DFT results

Pb4Sn4Se2Te3S3 (Pm) | DFT-HSE06 | median photon energy of the optical transitions 2.053 eV
tetragonal Ru₂ZnAl₃(110) surface (P4/mmm, No. 123), 8.8 Å thick film | DFT-PBEsol | γ_surf 1.8 J/m²
tetragonal Si₇C(100) surface (I4̄2m, No. 121), 5.2 Å thick film | r²SCAN+rVV10 | electron affinity (EA) 4.3 eV
cubic ScRuNiZn (F4̄3m, No. 216) | BLYP | calculated electronic band gap 0.0 eV
orthorhombic NbRu₃Ni₂Al₄(010) surface (Amm2, No. 38), 6.3 Å thick film | HISS (remark: doubtful: it includes the strain energy of another functional's geometry) | γ_surf 2.5 J/m²
tetragonal Cr₄Ga (I4/m, No. 87) | DFT-r2SCAN | a 6.390 Å | lattice parameter c 2.888 Å
Hf2MnCo3 (P63/mmc), Mo substituting for Hf, 1 in 12 | DFT-r2SCAN (remark: not the ground state; doubtful: the run may have ended in a false, metastable or unconverged electronic or spin state) | M_tot per cell 34.2 μ_B
V3Mo, (100) film, about 9 Å thick ({100} on the underlying cubic axes), with Ta for the outermost V | HISS | calculated electronic band gap 0.0 eV
hexagonal Zr₄C₃P (P6₃/mmc, No. 194) | DFT-PBEsol | DOS within ~0.4 eV of E_F 0.236 states/eV per atom
hexagonal Ti₄SbN₂S(112̄0) surface (P6̄m2, No. 187), 6.4 Å thick film | r²SCAN+D3(BJ) | E_vac − E_F 3.8 eV
MnCo4 (I4/m), (110) surface, 7.7 Å film | DFT-r2SCAN | γ_surf 2.5 J/m²
orthorhombic AgAl₃(001) surface (Pmmn, No. 59), 11.1 Å thick film | DFT-r2SCAN | ⟨d_NN⟩ 2.707 Å | slab thickness d between the centres of the outermost atoms 9.408 Å | minimum nearest-neighbour distance 2.679 Å
orthorhombic La₅IrGa₂(100) surface (Pbam, No. 55), 19.8 Å thick film | HSE12s (remark: doubtful: it includes the strain energy of another functional's geometry) | γ_surf 0.7 J/m²
monoclinic Nb₂Al₃(110) surface (C2/m, No. 12), 9.7 Å thick film | v2-sregTM | E_vac − E_F 3.7 eV
rhombohedral CoPt₂Al₄(0001) surface (R3̄m, No. 166), 20.3 Å thick film | DFT-r2SCAN (remark: doubtful) | E_vac − E_F 4.3 eV
triclinic FeCoPt₆Cu₈ (P1̄, No. 2) | PET-OMat-S (machine-learned potential) | VRH shear modulus G 69.54 GPa | aggregate Young's modulus Y (VRH) 184.8 GPa | highest zone-center phonon frequency of the computed cell 243.0 cm⁻¹ | alloy formation enthalpy from the C2/m parent compounds CoPt₃Cu₄ and FePt₃Cu₄ -4.016 meV per atom | Voigt-Reuss-Hill Poisson ratio ν_VRH 0.329 | longitudinal acoustic velocity (polycrystalline average) 4.438 km/s
trigonal KTlAu₂Te₂(112̄0) surface (P3̄m1, No. 164), 11.6 Å thick film | DFT-PBEsol | electron affinity (EA) 3.8 eV
monoclinic NaAgCd₂In₂S₆ (Pm, No. 6) | PET-MAD-S 1.6 (machine-learned potential) | enthalpy of formation -0.8 eV atom⁻¹
cubic NiAl₂ (Fm3̄m, No. 225) | DFT-r2SCAN | bulk modulus K 122 GPa
tetragonal Sc₄FeAl₃ (P4/mmm, No. 123) | DFT-PBEsol | lowest zone-center optical phonon frequency (negative if imaginary) 99.57 cm⁻¹
LaY2LuO6 (R3) | DFT-PBEsol | a 5.830 Å | lattice parameter c 14.91 Å
tetragonal LaScP (I4/mmm, No. 139), yttrium dopant on a scandium site, site fraction 1/10 | DFT-r2SCAN | a 4.257 Å | lattice parameter c 15.85 Å | ⟨d⟩ from the doped site to its 8 NNs 2.979 Å | change in cell volume per atom 1.079 %
orthorhombic LaPdGe₂(001) surface (Cmcm, No. 63), 6.6 Å thick film | DFT-PBEsol | E_vac − E_F 3.9 eV
CaCuO2 (P4/mmm), Cd substituting for Cu, 6.25% Cd | DFT-r2SCAN | DOS within ~0.4 eV of E_F 0.162 states/eV per atom
orthorhombic LaTaN₂O (Fmm2, No. 42), germanium dopant on a nitrogen site (4-fold site), site fraction 1/12 | PET-OMAD-S (machine-learned potential) | substitution energy E_sub 3.0 eV
rhombohedral GaB₄P₅ (R3m, No. 160) | vdW-DF-cx | DOS within ~0.4 eV of E_F 0.084 states/eV per atom
rhombohedral PtPd₃Al₃Ge (R3, No. 146), copper dopant on a palladium site, site fraction 1/12 | HISS | DOS within ~0.4 eV of E_F 0.230 states/eV per atom
tetragonal Cs₂CaCl₂I₂ (I4/mmm, No. 139) | GAM | average ε_∞ 2.899 | long-wavelength index of refraction (isotropic average) 1.702 | signed birefringence (n_ε − n_ω) 0.023
cubic LaYRuPd (F4̄3m, No. 216), silver dopant on a ruthenium site, site fraction 1/8 | DFT-HSE06 (remark: doubtful) | substitution energy E_sub -0.2 eV
cubic MnRuNiAl (F4̄3m, No. 216) | PBEsol+DMFT | calculated electronic band gap 0.0 eV
CaSn₂, (101̄0) surface slab, thickness ~12 Å, Ga replacing the outermost Sn atoms | DFT-r2SCAN (remark: doubtful) | DOS within ~0.2 eV of E_F 0.345 states/eV per atom
Sc2Bi3SbTe9 (Cm), Zr substituting for Bi (site 1 of 3), 11.1% Zr | r²SCAN+D3(BJ) | a 20.88 Å | lattice parameter b 4.261 Å | lattice parameter c 14.35 Å | ⟨d⟩ from the doped site to its 6 NNs 2.972 Å | change in cell volume per atom -0.530 %